Calculated properties

crystal	space group	case	functional	result
IrAsTe (201)	P2$_{1}$3	-	r2SCAN+rVV10	surface energy 1.66 J/m^2
RhGeTe	Pbca	temperature: 600, bands: hse06, doping: 21	Boltzmann transport in two models of scattering (r2SCAN's bands fitted to HSE06's, with spin-orbit coupling)	two-signed S(600 K) 0.0 μV/K
Be$_{6}$GeO$_{8}$	P-42m	temperature: 300	DFT-r2SCAN	c-axis phonon thermal conductivity κ$_{ph}$ at T = 300 K (Boltzmann transport equation, r²SCAN meta-GGA) 56.25 W m-1 K-1; κ$_{L}$(isotopically pure)/κ$_{L}$(natural) − 1 (r2SCAN, 300 K) 6.1 %
Hf2ZrO3	P-62m	temperature: 300	DFT-HSE06	phonon thermal conductivity along c at 300 K from Boltzmann transport calculations with the HSE06 hybrid functional 31.01 W m-1 K-1
MnNi$_{2}$Ge$_{3}$	Pnma	-	DFT-r2SCAN	maximum atomic magnetic moment μ$_{max}$ 3.24 Bohr magnetons; magnetic polarization J 0.00 T; magnitude of the spin polarization at the Fermi level 0.00 %; energy advantage of parallel spin alignment over the best alternative arrangement -23 meV per magnetic atom
Ca$_{2}$PtInGaAs$_{3}$ (0001)	P-6m2	-	r2SCAN+rVV10	surface energy 1.11 J/m^2
ScIr3B	P4/mbm	-	DFT-r2SCAN	mass per unit volume 15.39 g/cm^3; energy relative to the most stable decomposition products 142 meV/atom; cohesion energy 6.97 eV/atom; density of states at the Fermi level 0.68 per eV per atom
CdS$_{2}$	P6$_{3}$/mmc	-	r2SCAN+D4	cell volume per atom 24.7 Å3/atom